Simulation summary

H-Ge(100) surface (2×1, 1 H on each dimer atom), etch step (*Ge)2(*GeH)GeBr + H2O(g) → (*Ge)2GeBr(OH) + *GeH2 (H2O breaking the Ge-Ge dimer bond), 1.28 nm² cell; transition-state theory on RPBE//r2SCAN+rVV10 (remark: r2SCAN+rVV10 missed its lab check on barriers); log10 of the rate of crossing the barrier in s⁻¹ (from the gas at 1 Torr, per free site, 25 °C): -24.1; log10 of the rate of crossing the barrier in s⁻¹ (from the gas at 1 Torr, per free site, 250 °C): -12.7; log10 of the rate of crossing the barrier in s⁻¹ (from the gas at 1 Torr, per free site, 600 °C): -6.5
α-cristobalite SiO2(101) with 4.9 single silanols per nm², etch step (*NH)SiF2(CH3) + HF(g) → *NH2 + SiF3(CH3)(g) (HF breaking the last Si-N back bond), 1.63 nm² cell; transition-state theory on HSE06-D3(BJ)//r2SCAN+rVV10 with a ωB97M-V cluster correction (remark: r2SCAN+rVV10 missed its lab check on barriers); log10 of the rate of crossing the barrier in s⁻¹ (from the gas at 1 Torr, per free site, 25 °C): -0.4; log10 of the rate of crossing the barrier in s⁻¹ (from the gas at 1 Torr, per free site, 250 °C): 0.6; log10 of the rate of crossing the barrier in s⁻¹ (from the gas at 1 Torr, per free site, 600 °C): 1.1; log10 of the rate constant of crossing the barrier in s⁻¹ (from the adsorbed state, 25 °C): 3.2; log10 of the rate constant of crossing the barrier in s⁻¹ (from the adsorbed state, 250 °C): 7.0; log10 of the rate constant of crossing the barrier in s⁻¹ (from the adsorbed state, 600 °C): 9.0